compound	symmetry	system	functional	remark	result
B1 MgO	-	Na_Mg-Na_Mg, charge -1, spin 1/2, about C2v symmetry, nucleus: Mg with 6 O at 2.07 to 2.19 Å, 4.49 Å from the atom with the most spin, mean of 2 alike	DD-PBE0 on HSE06 geometries	HSE06, which gave the structure, may spread the hole too far	e²qQ/h for ²⁵Mg 3.50 MHz; atomic spin population (Voronoi partitioning) 0.001 electrons
4H-SiC	-	Mg_Si-P_C, 4H polytype, charge 0, spin 1/2, on the quasi-cubic site of C and the quasi-cubic site of Si, about Cs symmetry, nucleus: Mg with 4 C at 2.03 to 2.53 Å and 1 P at 2.34 Å, part of the defect, 2.13 Å from the atom with the most spin	r2SCAN on HSE06 geometries	-	e²qQ/h for ²⁵Mg -16.1 MHz; atomic spin population (Voronoi partitioning) 0.048 electrons
hexagonal BN	-	Mg_B-Hᵢ, at the measured lattice, charge -1, spin 1/2, about Cs symmetry, nucleus: Mg with 4 N at 1.95 to 2.25 Å and 1 H at 2.07 Å, part of the defect, 2.36 Å from the atom with the most spin	HSE	this charge is never the stable one	e²qQ/h for ²⁵Mg 16.4 MHz; quadrupole asymmetry parameter 0.87; atomic spin population (Voronoi partitioning) 0.181 electrons; site-projected net spin of s character (PAW sphere) 0.024 electrons; l = 1 component of the spin population in the atom's PAW sphere 0.025 electrons; d-orbital spin population in the atom's PAW sphere 0.007 electrons
θ-Al2O3	C2/m	Mg on Al's site next to a vacancy of O, charge 0, spin 1/2, on the O site with 3 Al at a mean 1.83 Å and the Al site with 6 O at a mean 1.93 Å, about C1 symmetry, nucleus: Mg with 5 O at 1.95 to 2.10 Å, part of the defect, 3.33 Å from the atom with the most spin	DD-PBE0 on HSE06 geometries	this charge is never the stable one	e²qQ/h for ²⁵Mg 13.4 MHz; atomic spin population (Voronoi partitioning) 0.111 electrons
beta-Ga₂O₃	#12	Mg_Ga-Mg_Ga, charge +1, spin 3/2, on the Ga site with 6 O at a mean 2.00 Å and the Ga site with 6 O at a mean 2.00 Å, about C1 symmetry, nucleus: Mg with 6 O at 2.01 to 2.15 Å, part of the defect, 3.58 Å from the atom with the most spin	PBEsol on HSE06 geometries	-	e²qQ/h for ²⁵Mg -3.67 MHz; atomic spin population (Voronoi partitioning) -0.002 electrons